Computed values

Va(Zn)⁰ (next to 2 S and 2 Se) in ZnCd2SSe2 [Pm, no. 6] (48-atom supercell, referenced to the pure elements) was studied in DFT-PBEsol, where its formation energy equals 3.21 eV.
Within DFT-r2SCAN, a neutral F interstitial in In3AlP3As [Cm] (32-atom cell, from the pure elements) is found to have a formation energy of -2.41 eV.
Within BEEF-vdW, As(Gd)⁰ in ZnGdAsO [P4/nmm, no. 129] (32-atom supercell, referenced to the pure elements) (remark: doubtful: it includes the strain energy of another functional's geometry) is found to have a formation energy of 5.93 eV.
Within PET-OMAD-S (machine-learned potential), Va(Te)⁰ (next to 1 Cd, 1 Hg and 2 Mg) in HgCd2Mg2Te5 [C2, no. 5] (30-atom supercell, referenced to the pure elements) is found to have a formation energy of 2.09 eV.